Calculations on the etch step (*O)Si(OH)3 + H2O(g) + H2O(g) → *OH + H2O(g) + Si(OH)4(g) (H2O breaking the last Si-O back bond, with a second H2O as the proton's relay; once the site has reacted with 1 H2O) on hydroxylated (0001) surface of α-quartz SiO2 with 9.7 geminal Si-OH groups per nm² (cell area 1.44 nm²) with r2SCAN+rVV10 (remark: not checked against measurements) yield a co-adsorption energy of both molecules before reaction (negative if bound) of -1.23 eV, a reaction energy (from the separated reactants to the separated products) of 1.26 eV, a reaction energy (from the separated reactants to the separated products, at the best site found) of 0.90 eV and a reaction energy (from the separated reactants to the adsorbed products, before desorption) of -1.06 eV.